DFT results

KNaO (P4/nmm), (100) surface plane
functional: DFT (r2SCAN)
surface energy: 0.49 J/m2